First-principles data

Crystal, System, Theory, Remark, Result
Σ5 (210)[001] symmetric tilt grain boundary in bcc Mo, -, DFT (PBEsol), not checked against measurements, work of separation 4.90 J/m²
the fcc Ir(111) / 3.5 O atoms per nm² / fcc Ir(111) junction, "listed from the bottom up, close-packed rows parallel, the two leads aligned", DFT (PBEsol), the same calculation in r2SCAN missed its lab check; an idealized interface, work of separation (at the weakest cut) 3.99 J/m²
Σ31 (651)[-111] symmetric tilt grain boundary in fcc Cu, -, RPBE, not checked against measurements, work of separation 2.08 J/m²
the bcc W(001) / 8.3 N atoms per nm² / bcc W(001) junction, "listed from the bottom up, close-packed rows parallel", DFT (PBEsol), the same calculation in r2SCAN missed its lab check; an idealized interface, work of separation (at the weakest cut) 4.95 J/m²